Computed values

When the (100) surface of URh2Ge2 in P4/nmm (6.2 Å film) is calculated with PBEsol (remark: not the ground state; doubtful: the cell's symmetry or starting geometry may have kept it from a lower structure), the work function is 4.15 eV.

We ran HSE06 on the Y5PdAl4 (110) surface in P4/mmm (10.0 Å slab) and found that its work function is 3.33 eV.

We ran LDA on a 2D form of ordered Hf0.5Zr0.5STe in C2/m (2-layer) and found that its work function is 5.30 eV.

When a 2D form of NbWSnS6 in Cm (2-layer) is calculated with optB86b-vdW, the work function is 5.94 eV.

When the Hf5CuZn4 (110) surface in P4/mmm (9.2 Å slab) is calculated with HSEsol, the work function is 4.38 eV.

When the CaLa4Zn5 (101) surface in P4/mmm (10.8 Å slab) is calculated with PBEsol, the work function is 3.16 eV.

When the La4CuZn (110) surface in P4/mmm (7.9 Å slab) is calculated with r²SCAN, the work function is 2.76 eV.

We ran WC on the Hf2ZrNi (110) surface in P4/mmm (8.9 Å slab) and found that its work function is 3.30 eV.

We ran vdW-DF2 on a (110) surface slab of MgScZr2 (approximately 9 Å thick, with Zn on the outermost Mg sites) and found that its work function is 2.86 eV.

We ran HSE06 on the (110) surface of Fe2AgAl3 in P4/mmm (8.1 Å film) (remark: doubtful) and found that its work function is 4.52 eV.

When the TaPd5Al4 (101) surface in P4/mmm (8.7 Å slab) is calculated with HSE06 (remark: doubtful: the k-mesh, or the interpolation on it, may be too coarse), the work function is 4.22 eV.

When the (100) surface of RhPdGa in I4mm (11.6 Å film) is calculated with HSE06, the work function is 4.24 eV.